First-principles data

compound  space group  system  theory  result
Ge4SeS3  P-1  interstitial Ag, an ordered alloy  r2SCAN+rVV10  silver Bader net charge at a total defect charge of +1 0.26 e; silver Bader net charge at a total defect charge of -1 0.13 e
cubic diamond (C)  -  Agᵢ  r2SCAN  silver Bader net charge at a total defect charge of -1 0.76 e